compound & space group & system & theory & remark & ΔE relative to the P3m1 ordered structure (40% unlike pairs) [meV atom⁻¹] \\
\hline
Hf$_2$MoSiC$_4$ & P3m1, no. 156 & P3m1-ordered, unlike-pair fraction 30% & HSE & doubtful: it includes the strain energy of another functional's geometry & 10.33 \\
Ga$_4$N$_2$PAs & P3m1, no. 156 & P3m1-ordered, unlike-pair fraction 10% & HSE & doubtful: it includes the strain energy of another functional's geometry & -24.46 \\
TaNb2SiC4 & P3m1 & P3m1 order with 20% unlike pairs & HSE & doubtful: it includes the strain energy of another functional's geometry & 0.958 \\